Crystal, Symmetry, Case, experiment, Theory, Remark, EA [eV]
rhombohedral CoI3, #148, "two-dimensional (2D) nanosheet, 3 layers", -, HSE06, -, 4.3
rhombohedral ZnSe, #160, "(11-20) face, 9.9 Å film", ZnSe (F-43m): electron affinity = 4.09 eV (300 K), r2SCAN, -, 3.6
NaBeP, P-6m2, "(11-20) surface, 20.1 Å film", -, PBEsol, -, 3.6
hexagonal Zr2N2Te, #194, "(11-20) face, 5.5 Å film", -, HISS, -, 4.7
monoclinic Bi2Sb4SeTe8, #8, "two-dimensional (2D) nanosheet, 2 layers", -, HSE06+D3, doubtful, 4.2
tetragonal CaFAt, #129, "two-dimensional (2D) nanosheet, 2 layers", -, r2SCAN+D3(BJ), -, 2.2
SrAlSiH, P3m1, "(11-20) surface, 4.2 Å film", -, HLE17, -, 3.6
rhombohedral Ga4BP5, #160, "(11-20) face, 3.7 Å film", -, rMS-RPBEl, -, 3.6